Simulation summary

| crystal | case | method | result |
|---|---|---|---|
| gaseous InMe(iBu) | name: isobutyl(methyl)indium | ωB97X-D3(BJ) | Hirshfeld charge on In 0.34 e; Hirshfeld charge of the methyl ligand -0.20 e; Hirshfeld charge on the isobutyl ligand -0.14 e; Hirshfeld spin population on the In atom 0.71; methyl Hirshfeld spin population 0.13; Hirshfeld spin population on the isobutyl ligand 0.16 |
| gaseous InMe3⁺ | doublet, cation of: trimethylindium (TMIn) | ωB97X-D3(BJ) | Hirshfeld charge on In 0.81 e; least positive methyl ligand charge (Hirshfeld) -0.01 e; maximum Hirshfeld charge on a single methyl ligand 0.22 e; Hirshfeld spin population on the In atom 0.14; min. Hirshfeld spin pop., single CH3 ligand 0.04; maximum Hirshfeld spin population on a single CH3 ligand 0.78 |
| gaseous In(OAc) | name: (acetato)indium | ωB97X-D3(BJ) | Hirshfeld charge on In 0.41 e; Hirshfeld charge on the acetato ligand -0.41 e |
| gaseous InI2 | name: indium diiodide | ωB97X-D3(BJ) | Hirshfeld charge on In 0.35 e; q_Hirshfeld per I atom -0.18 e; Hirshfeld spin population on the In atom 0.57; Hirshfeld spin population per I atom 0.21 |
| gaseous InS | name: indium monosulfide | ωB97X-D3(BJ) | Hirshfeld charge on In 0.40 e; Hirshfeld charge on S -0.40 e; Hirshfeld spin population on the In atom 0.49; Hirshfeld spin population on the S atom 0.51 |
| gaseous InCl2(OH) | name: dichloro(hydroxo)indium | ωB97X-D3(BJ) | Hirshfeld charge on In 0.72 e; Hirshfeld q_min(Cl) -0.24 e; highest Hirshfeld charge on any Cl atom -0.23 e; net Hirshfeld charge of the hydroxide ligand -0.25 e |
| gaseous InMeCl2⁺ | doublet, cation of: dichloro(methyl)indium | ωB97X-D3(BJ) | Hirshfeld charge on In 0.85 e; Hirshfeld charge of the methyl ligand 0.28 e; q_Hirshfeld per Cl atom -0.07 e; Hirshfeld spin population on the In atom 0.13; methyl Hirshfeld spin population 0.70; Hirshfeld spin population per Cl atom 0.08 |